[HSE06] hexagonal Cu₂Zn₄AlSi in P6̄m2, No. 187: calculated energy gap = 0.00 eV
[HSE06] tetragonal Al₄NP₂Sb in P4̄m2, No. 115: volume per atom = 19.0 Å³ per atom
[PBEsol] cubic Sr₃InO in Pm3̄m, No. 221, (001) plane strained biaxially by -1%: ρλ product along [001] = 25.16 10⁻¹⁶ Ω m², strain-induced change in total energy = 0.710 meV per atom, avg. in-plane stress (+ = tension) = -0.466 GPa
[LDA] orthorhombic CsSnH in Ama2, No. 40, +0.75% [010]/[100] shear strain: strain-induced change in total energy = 0.012 meV per atom, shear stress τ = 0.019 GPa